PBEsol+D3(BJ) run on Bi2Sb2Se3TeS2 (Pm) (remark: doubtful: it includes the strain energy of another functional's geometry) finished: Bi2Sb2Se3Te3–Bi2Sb2Se3S3 mixing energy (Pm endmembers as reference) = -0.170 meV atom⁻¹